Calculated properties

We ran HSE on In on Zr's site in monoclinic ZrO2 (P21/c) (charge 0, spin 1/2, about C1 symmetry, nucleus: Zr with 7 O at 2.09 to 2.20 Å, 2.09 Å from the atom with the most spin) (remark: a lower, rearranged state exists; the isotropic part is numerically unsure by about 3 MHz; the isotropic part lacks core polarization) and found that its isotropic hyperfine parameter a for zirconium-91 is 12.6 MHz. When an Y–Ga defect pair (Y<sub>Zr</sub>–Ga<sub>Hf</sub>) in ordered Hf<sub>0.5</sub>Zr<sub>0.5</sub>O<sub>2</sub> (Pc, monoclinic) (polar orthorhombic phase, Hf and Zr in alternate (001) planes, charge -1, spin 1/2, about C1 symmetry, nucleus: Zr with 7 O at 2.00 to 2.30 Å, 3.15 Å from the atom with the most spin) is calculated with PBEsol on HSE06 geometries (remark: this charge is never the stable one; the isotropic part is numerically unsure by about 3 MHz; the isotropic part lacks core polarization), the isotropic hyperfine parameter a for zirconium-91 is 2.07 MHz.